Computed values

indium silicon oxide glass (Si/(In+Si) = 0.05)
functional: r2SCAN+rVV10
remark: a learned potential made the glass
harmonic specific heat at 100 K: 0.167 kJ/(kg K)
harmonic specific heat at 150 K: 0.241 kJ/(kg K)
harmonic specific heat at 200 K: 0.297 kJ/(kg K)
harmonic specific heat at 250 K: 0.338 kJ/(kg K)
harmonic specific heat at room temperature: 0.367 kJ/(kg K)
harmonic specific heat at 400 K: 0.403 kJ/(kg K)

HfYON glass (25.3 at.% Hf, 12.4 at.% Y, 48.6 at.% O and 13.7 at.% N)
functional: r2SCAN+rVV10
remark: a learned potential made the glass
harmonic specific heat at 500 K: 0.341 kJ/(kg K)
harmonic specific heat at 600 K: 0.352 kJ/(kg K)

tin gallium zinc oxide glass (Ga/(Sn+Ga+Zn) = 0.38, Zn/(Sn+Ga+Zn) = 0.2)
functional: r2SCAN+rVV10
remark: a learned potential made the glass
harmonic specific heat at 100 K: 0.180 kJ/(kg K)
harmonic specific heat at 150 K: 0.268 kJ/(kg K)
harmonic specific heat at 200 K: 0.337 kJ/(kg K)
harmonic specific heat at 250 K: 0.389 kJ/(kg K)
harmonic specific heat at room temperature: 0.427 kJ/(kg K)
harmonic specific heat at 400 K: 0.476 kJ/(kg K)

aluminum tin indium gallium oxide glass (Sn/(Al+Sn+In+Ga) = 0.3, In/(Al+Sn+In+Ga) = 0.2, Ga/(Al+Sn+In+Ga) = 0.1)
functional: r2SCAN+rVV10
remark: a learned potential made the glass
harmonic specific heat at 500 K: 0.560 kJ/(kg K)
harmonic specific heat at 600 K: 0.583 kJ/(kg K)

Si–Te–Se glass (12 at.% Si, 49 at.% Te and 39 at.% Se)
functional: r2SCAN+rVV10
remark: a learned potential made the glass
harmonic specific heat at 100 K: 0.189 kJ/(kg K)
harmonic specific heat at 150 K: 0.216 kJ/(kg K)
harmonic specific heat at 200 K: 0.230 kJ/(kg K)
harmonic specific heat at 250 K: 0.238 kJ/(kg K)
harmonic specific heat at room temperature: 0.244 kJ/(kg K)
harmonic specific heat at 400 K: 0.249 kJ/(kg K)

titanium tantalum niobium silicon oxide glass (Ta/(Ti+Ta+Nb+Si) = 0.3, Nb/(Ti+Ta+Nb+Si) = 0.11, Si/(Ti+Ta+Nb+Si) = 0.06)
functional: r2SCAN+rVV10
remark: a learned potential made the glass
harmonic specific heat at 100 K: 0.174 kJ/(kg K)
harmonic specific heat at 150 K: 0.271 kJ/(kg K)
harmonic specific heat at 200 K: 0.349 kJ/(kg K)
harmonic specific heat at 250 K: 0.409 kJ/(kg K)
harmonic specific heat at room temperature: 0.453 kJ/(kg K)
harmonic specific heat at 400 K: 0.513 kJ/(kg K)

amorphous Ge27As23Se31S19
functional: r2SCAN+rVV10
remark: a learned potential made the glass
harmonic specific heat at 100 K: 0.231 kJ/(kg K)
harmonic specific heat at 150 K: 0.287 kJ/(kg K)
harmonic specific heat at 200 K: 0.317 kJ/(kg K)
harmonic specific heat at 250 K: 0.334 kJ/(kg K)
harmonic specific heat at room temperature: 0.344 kJ/(kg K)
harmonic specific heat at 400 K: 0.355 kJ/(kg K)

amorphous Zr50N35Ta10Si5
functional: DFT-r2SCAN
remark: a learned potential made the glass
harmonic specific heat at 500 K: 0.333 kJ/(kg K)
harmonic specific heat at 600 K: 0.340 kJ/(kg K)

amorphous Ta61Sr39 oxide
functional: r2SCAN+rVV10
remark: a learned potential made the glass
harmonic specific heat at 100 K: 0.154 kJ/(kg K)
harmonic specific heat at 150 K: 0.214 kJ/(kg K)
harmonic specific heat at 200 K: 0.259 kJ/(kg K)
harmonic specific heat at 250 K: 0.293 kJ/(kg K)
harmonic specific heat at room temperature: 0.318 kJ/(kg K)
harmonic specific heat at 400 K: 0.351 kJ/(kg K)

indium hafnium oxide glass (Hf/(In+Hf) = 0.11)
functional: r2SCAN+rVV10
remark: a learned potential made the glass
harmonic specific heat at 100 K: 0.158 kJ/(kg K)
harmonic specific heat at 150 K: 0.228 kJ/(kg K)
harmonic specific heat at 200 K: 0.281 kJ/(kg K)
harmonic specific heat at 250 K: 0.319 kJ/(kg K)
harmonic specific heat at room temperature: 0.346 kJ/(kg K)
harmonic specific heat at 400 K: 0.379 kJ/(kg K)

aluminum germanium zirconium oxide glass (Ge/(Al+Ge+Zr) = 0.4, Zr/(Al+Ge+Zr) = 0.12)
functional: r2SCAN+rVV10
remark: a learned potential made the glass
harmonic specific heat at 100 K: 0.200 kJ/(kg K)
harmonic specific heat at 150 K: 0.325 kJ/(kg K)
harmonic specific heat at 200 K: 0.430 kJ/(kg K)
harmonic specific heat at 250 K: 0.513 kJ/(kg K)
harmonic specific heat at room temperature: 0.579 kJ/(kg K)
harmonic specific heat at 400 K: 0.668 kJ/(kg K)

non-crystalline Mn–Co–Hf (56 at.% Mn, 31 at.% Co and 13 at.% Hf)
functional: DFT-r2SCAN
remark: a learned potential made the glass; some cells are partly ordered
harmonic specific heat at 500 K: 0.338 kJ/(kg K)
harmonic specific heat at 600 K: 0.340 kJ/(kg K)